DFT results

Formula & Symmetry & Case & Theory & Result \\
\hline
ordered Sr$_{0.5}$Ca$_{0.5}$PdGa & P-3m1 & on the lattice of SrCaAu2Ga2 & DFT-PBEsol & DOS within ~0.2 eV of E$_F$ 0.645 states/eV per atom \\
BaPdZnGa & R3m & - & DFT (LDA) & DOS within ~0.2 eV of E$_F$ 0.538 states/eV per atom; average v$_F$ 5.504 10⁵ m/s \\
Au$_6$CdAg & Cmmm & - & rev-vdW-DF2 & DOS within ~0.2 eV of E$_F$ 0.283 states/eV per atom \\
ordered MoSe$_{0.5}$Te$_{1.5}$ & Pm & +3% uniaxial strain along [100], other dimensions held & HSE06+D3(BJ) & DOS within ~0.2 eV of E$_F$ 0.217 states/eV per atom; E(ε) − E(0) 12.16 meV per atom; uniaxial stress σ (positive in tension) 5.559 GPa \\
SrMgSi$_4$ & P6/mmm & - & r²SCAN+SOC & DOS within ~0.2 eV of E$_F$ 0.444 states/eV per atom \\
Nb2MoCo & P4/mmm & - & DFT-r2SCAN & DOS within ~0.2 eV of E$_F$ 0.583 states/eV per atom; average v$_F$ 3.909 10⁵ m/s; spin polarisation of the electronic states near the Fermi level 51.34 %; maximum atom-resolved spin moment 1.598 Bohr magnetons \\
La$_2$AsTe & R-3m & - & DFT-r2SCAN & DOS within ~0.2 eV of E$_F$ 0.441 states/eV per atom; average v$_F$ 5.387 10⁵ m/s; Drude plasma energy ħω_p averaged over directions 3.528 eV; ħω_p,ab 3.728 eV; ω$_p$ ∥ c 3.090 eV; product of resistivity and electron mean free path, averaged over directions 23.37 10⁻¹⁶ Ω m² \\
L12 TiCo$_3$ & - & +0.75% biaxial strain in the (001) plane & LDA (VWN) & DOS within ~0.2 eV of E$_F$ 1.531 states/eV per atom; average v$_F$ 2.208 10⁵ m/s; maximum atom-resolved spin moment 0.000 Bohr magnetons \\